compound & space group & case & theory & remark & highest-frequency Γ mode without LO–TO splitting [1/cm] \\
\hline
LaYS$_{2}$ & P4/mmm, no. 123 & - & GGA-PBEsol & without LO-TO splitting & 306 \\
Cu$_{2}$PS$_{4}$ & I-42m, no. 121 & - & GGA-PBEsol & without LO-TO splitting & 505 \\
Nb$_{3}$V$_{2}$Cr & Cmmm, no. 65 & biaxially strained by +3.6% in the (001) plane, cell otherwise fixed & GGA-PBEsol & without LO-TO splitting & 238 \\
InSnSb & P3m1 & - & r²SCAN & without LO-TO splitting & 126 \\
SrBe$_{2}$PAs & I4mm, no. 107 & - & GGA-PBEsol & without LO-TO splitting & 548 \\
chalcopyrite zinc tin antimonide & - & - & SevenNet-0+D3(BJ) (machine-learned potential) & without LO-TO splitting & 190 \\
TiGeO4 & I-4m2 & -1.2% biaxial strain in the (110) plane & SG4 & without LO-TO splitting & 749 \\
Ac$_{4}$N$_{2}$Se$_{3}$ & C2/m, no. 12 & - & HSE & doubtful: it relaxed to a cell whose proportions differ from the given one's by over 8%; without LO-TO splitting & 535 \\
antiperovskite Mn$_{3}$PtN & Pm-3m, no. 221 & - & GGA-PBEsol & not the ground state; without LO-TO splitting & 558 \\
Pb$_{2}$ZnSSe$_{2}$ & P-3m1, no. 164 & - & PET-OMat-S (machine-learned potential) & without LO-TO splitting & 259 \\
Sn$_{3}$SSe$_{2}$ & C2/c, no. 15 & - & PET-OMat-S (machine-learned potential) & without LO-TO splitting & 162 \\
GaAl$_{2}$B$_{2}$As$_{5}$ & R3m, no. 160 & - & r²SCAN & without LO-TO splitting & 639 \\
LaSeO3H & P21/m & on the lattice of LaSeO3F & SevenNet-l3i5+D3(BJ) (machine-learned potential) & without LO-TO splitting & 1073 \\
Ti6ZnTe2 & P-62m & - & GGA-PBEsol & without LO-TO splitting & 311 \\
ditantalum silicide & I4/mcm, no. 140 & +3% (001) biaxial strain & vdW-DF3-opt2 & without LO-TO splitting & 454 \\
full-Heusler MgPd$_{2}$Sb & - & - & LDA & without LO-TO splitting & 240 \\